Computed values

zinc-blende ZnS, substitutional germanium on the zinc site, net spin 0 μB at charge +2 and 1 μB at charge +1
functional: r²SCAN
remark: such barriers missed their lab check, and real ones can be far lower
Marcus barrier for electron capture in charge state +2: 0.25 eV
classical thermal barrier for hole capture from the 1D configuration-coordinate model, starting charge state +1: 0.05 eV
nonradiative hole capture barrier in the Marcus approximation, charge state +1 before capture: 0.03 eV